Calculated properties

* surface decomposition of HCO* to CH* + O* on the Si termination of NbSi₂(101̄2): rev-vdW-DF2 d_TS(C-O), breaking bond 1.92 angstrom, ν_imag of the transition state (magnitude, slab frozen) 426 1/cm, net atomic Bader charges summed over the adsorbate in the transition state -2.15 e, zero-point energy correction to the forward activation energy -0.05 eV
* the reaction CH2OH* → CH2* + OH* on Si-terminated C54-TiSi2(111): rev-vdW-DF2 d_TS(C-O), breaking bond 1.84 angstrom, ν_imag of the transition state (magnitude, slab frozen) 339 1/cm, net atomic Bader charges summed over the adsorbate in the transition state -0.82 e, zero-point energy correction to the forward activation energy -0.08 eV
* decomposition of molecularly adsorbed CO to surface-bound C and O on the molybdenum (110) face with a pre-existing O adlayer of 10.7 atoms/nm², simulation cell of 1.12 nm² in the surface plane: rev-vdW-DF2 (remark: the layer has a lower arrangement that the search missed; the layer rearranges into a higher form than its reference, and a lower one may exist) d_TS(C-O), breaking bond 1.75 angstrom, ν_imag of the transition state (magnitude, slab frozen) 505 1/cm, net atomic Bader charges summed over the adsorbate in the transition state -1.80 e, zero-point energy correction to the forward activation energy -0.05 eV
* HCO_ad → CH_ad + O_ad on IrSi (011) (Si-terminated, axes b < a < c): rev-vdW-DF2 d_TS(C-O), breaking bond 2.22 angstrom, ν_imag of the transition state (magnitude, slab frozen) 230 1/cm, net atomic Bader charges summed over the adsorbate in the transition state -1.37 e, zero-point energy correction to the forward activation energy -0.08 eV
* reaction CO* → C* + O* on Ni/Si-terminated NiSi(010) (axes b < a < c): rev-vdW-DF2 d_TS(C-O), breaking bond 2.09 angstrom, ν_imag of the transition state (magnitude, slab frozen) 279 1/cm, net atomic Bader charges summed over the adsorbate in the transition state -2.48 e, zero-point energy correction to the forward activation energy -0.06 eV
* HCO(a) → CH(a) + O(a) on the Ru(101̄1) facet: rev-vdW-DF2 d_TS(C-O), breaking bond 1.90 angstrom, ν_imag of the transition state (magnitude, slab frozen) 491 1/cm, net atomic Bader charges summed over the adsorbate in the transition state -0.98 e, zero-point energy correction to the forward activation energy -0.04 eV
* bond-breaking step CCO* → C2* + O* on oxygen-precovered rhodium (111), 7.9 O nm⁻², simulation cell of 1.01 nm² in the surface plane: rev-vdW-DF2 (remark: the layer rearranges into a higher form than its reference, and a lower one may exist; the search may have missed a lower arrangement of the layer) d_TS(C-O), breaking bond 1.90 angstrom, ν_imag of the transition state (magnitude, slab frozen) 471 1/cm, net atomic Bader charges summed over the adsorbate in the transition state -1.01 e, zero-point energy correction to the forward activation energy -0.09 eV
* dissociation of adsorbed CO into adsorbed C and O atoms on the Al/Ir-terminated IrAl(110) surface: rev-vdW-DF2 d_TS(C-O), breaking bond 1.79 angstrom, ν_imag of the transition state (magnitude, slab frozen) 472 1/cm, net atomic Bader charges summed over the adsorbate in the transition state -1.47 e, zero-point energy correction to the forward activation energy -0.09 eV
* CH₃C(O)CHCCH₂* → CH₃CCHCCH₂* + O* on Al/Sc-terminated Al₃Sc(111): rev-vdW-DF2 d_TS(C-O), breaking bond 1.85 angstrom, ν_imag of the transition state (magnitude, slab frozen) 407 1/cm, net atomic Bader charges summed over the adsorbate in the transition state -3.09 e, zero-point energy correction to the forward activation energy -0.02 eV
* CH₃C(O)CHC(CH₂)O* → CH₃CCHC(CH₂)O* + O* on Al/Co-terminated CoAl(110): rev-vdW-DF2 (remark: the program warned about an electronic state) d_TS(C-O), breaking bond 1.95 angstrom, ν_imag of the transition state (magnitude, slab frozen) 284 1/cm, net atomic Bader charges summed over the adsorbate in the transition state -2.69 e, zero-point energy correction to the forward activation energy -0.09 eV
* reaction COH* → OH* + C* on N-terminated ε-TaN(10-11): rev-vdW-DF2 d_TS(C-O), breaking bond 1.92 angstrom, ν_imag of the transition state (magnitude, slab frozen) 355 1/cm, net atomic Bader charges summed over the adsorbate in the transition state -1.43 e, zero-point energy correction to the forward activation energy -0.06 eV
* the reaction CH3NC(CH3)(O)NCH3* → Me-amd* + O* on Cu(111), Me-amd: N,N'-dimethylacetamidinate: rev-vdW-DF2 d_TS(C-O), breaking bond 1.56 angstrom, ν_imag of the transition state (magnitude, slab frozen) 64 1/cm, net atomic Bader charges summed over the adsorbate in the transition state -1.26 e, zero-point energy correction to the forward activation energy -0.04 eV
* reaction CHOH* → CH* + OH* on Ir(111) precovered with 7.8 CH per nm², simulation cell of 1.03 nm² in the surface plane: rev-vdW-DF2 d_TS(C-O), breaking bond 2.11 angstrom, ν_imag of the transition state (magnitude, slab frozen) 323 1/cm, net atomic Bader charges summed over the adsorbate in the transition state -0.53 e, zero-point energy correction to the forward activation energy -0.07 eV
* surface decomposition of CH₃C(O)CHC(CH₂)O* to CH₃C(O)CHCCH₂* + O* on the Si termination of NiSi₂(111): rev-vdW-DF2 (remark: the surface itself rearranges) d_TS(C-O), breaking bond 2.19 angstrom, ν_imag of the transition state (magnitude, slab frozen) 195 1/cm, net atomic Bader charges summed over the adsorbate in the transition state -2.86 e, zero-point energy correction to the forward activation energy -0.05 eV
* O loss from HCHO* to give CH₂* and O* on the Si-terminated (101̄1) facet of hexagonal-phase MoSi₂: rev-vdW-DF2 d_TS(C-O), breaking bond 2.15 angstrom, ν_imag of the transition state (magnitude, slab frozen) 397 1/cm, net atomic Bader charges summed over the adsorbate in the transition state -1.77 e, zero-point energy correction to the forward activation energy -0.09 eV
* reaction CO* → C* + O* on Al-terminated Al₃Ti(110): rev-vdW-DF2 d_TS(C-O), breaking bond 1.71 angstrom, ν_imag of the transition state (magnitude, slab frozen) 384 1/cm, net atomic Bader charges summed over the adsorbate in the transition state -2.93 e, zero-point energy correction to the forward activation energy -0.06 eV
* the reaction CH2CO* → CH2C* + O* on Co(0001): rev-vdW-DF2 d_TS(C-O), breaking bond 1.78 angstrom, ν_imag of the transition state (magnitude, slab frozen) 505 1/cm, net atomic Bader charges summed over the adsorbate in the transition state -1.07 e, zero-point energy correction to the forward activation energy -0.03 eV
* the reaction CH3CCHC(CH3)O* → CH3CCHCCH3* + O* on Al/Ni-terminated NiAl(110): rev-vdW-DF2 d_TS(C-O), breaking bond 1.98 angstrom, ν_imag of the transition state (magnitude, slab frozen) 343 1/cm, net atomic Bader charges summed over the adsorbate in the transition state -2.38 e, zero-point energy correction to the forward activation energy -0.05 eV
* CO₂* → CO* + O* on Co/Si-terminated CoSi₂(110): rev-vdW-DF2 d_TS(C-O), breaking bond 1.57 angstrom, ν_imag of the transition state (magnitude, slab frozen) 356 1/cm, net atomic Bader charges summed over the adsorbate in the transition state -1.27 e, zero-point energy correction to the forward activation energy -0.06 eV
* reaction CO* → C* + O* on Si-terminated MnP-type RhSi(011) (axes b < a < c): rev-vdW-DF2 (remark: a much lower path may exist) d_TS(C-O), breaking bond 2.26 angstrom, ν_imag of the transition state (magnitude, slab frozen) 147 1/cm, net atomic Bader charges summed over the adsorbate in the transition state -2.42 e, zero-point energy correction to the forward activation energy -0.05 eV
* HCHO* dissociation to CH₂* + O* over the Ru/Si-terminated CsCl-type RuSi(110) slab: rev-vdW-DF2 d_TS(C-O), breaking bond 2.06 angstrom, ν_imag of the transition state (magnitude, slab frozen) 353 1/cm, net atomic Bader charges summed over the adsorbate in the transition state -1.30 e, zero-point energy correction to the forward activation energy -0.07 eV
* HCO* → CH* + O* on Co/Si-terminated CoSi(100): rev-vdW-DF2 d_TS(C-O), breaking bond 1.89 angstrom, ν_imag of the transition state (magnitude, slab frozen) 310 1/cm, net atomic Bader charges summed over the adsorbate in the transition state -1.57 e, zero-point energy correction to the forward activation energy -0.06 eV
* surface decomposition of HCHO* to CH₂* + O* on the Si termination of Mo₃Si(110): rev-vdW-DF2 d_TS(C-O), breaking bond 2.13 angstrom, ν_imag of the transition state (magnitude, slab frozen) 379 1/cm, net atomic Bader charges summed over the adsorbate in the transition state -1.47 e, zero-point energy correction to the forward activation energy -0.08 eV
* CH₂OH dissociation into CH₂ and OH on the Al-terminated (110) surface of γ-TiAl: rev-vdW-DF2 d_TS(C-O), breaking bond 1.84 angstrom, ν_imag of the transition state (magnitude, slab frozen) 406 1/cm, net atomic Bader charges summed over the adsorbate in the transition state -1.32 e, zero-point energy correction to the forward activation energy -0.09 eV
* reaction hfac* → CF3CCHC(CF3)O* + O* on Al-terminated θ-CuAl2(001), hfac: hexafluoroacetylacetonate: rev-vdW-DF2 (remark: the surface itself rearranges) d_TS(C-O), breaking bond 1.89 angstrom, ν_imag of the transition state (magnitude, slab frozen) 290 1/cm, net atomic Bader charges summed over the adsorbate in the transition state -4.07 e, zero-point energy correction to the forward activation energy -0.03 eV
* the reaction CH2OH* → CH2* + OH* on Ni-terminated δ-Ni2Si(100) (axes b < a < c): rev-vdW-DF2 d_TS(C-O), breaking bond 2.08 angstrom, ν_imag of the transition state (magnitude, slab frozen) 253 1/cm, net atomic Bader charges summed over the adsorbate in the transition state -0.70 e, zero-point energy correction to the forward activation energy -0.10 eV
* CH₂OH* → CH₂* + OH* on Si-terminated PtSi(011) (lattice parameters b < a < c): rev-vdW-DF2 d_TS(C-O), breaking bond 1.86 angstrom, ν_imag of the transition state (magnitude, slab frozen) 452 1/cm, net atomic Bader charges summed over the adsorbate in the transition state -0.97 e, zero-point energy correction to the forward activation energy -0.07 eV
* CH₃CCHC(CH₃)O* → CH₃CCHCCH₃* + O* on Al/Rh-terminated RhAl(110): rev-vdW-DF2 d_TS(C-O), breaking bond 1.74 angstrom, ν_imag of the transition state (magnitude, slab frozen) 299 1/cm, net atomic Bader charges summed over the adsorbate in the transition state -1.54 e, zero-point energy correction to the forward activation energy -0.06 eV
* surface decomposition of CH₃CCHC(CH₃)O* to CH₃CCHCCH₃* + O* on the Al termination of RuAl(100): rev-vdW-DF2 d_TS(C-O), breaking bond 2.10 angstrom, ν_imag of the transition state (magnitude, slab frozen) 213 1/cm, net atomic Bader charges summed over the adsorbate in the transition state -2.57 e, zero-point energy correction to the forward activation energy -0.06 eV
* HCO* → CH* + O* on N/Ti-terminated TiN(100): rev-vdW-DF2 d_TS(C-O), breaking bond 1.99 angstrom, ν_imag of the transition state (magnitude, slab frozen) 316 1/cm, net atomic Bader charges summed over the adsorbate in the transition state -0.66 e, zero-point energy correction to the forward activation energy -0.05 eV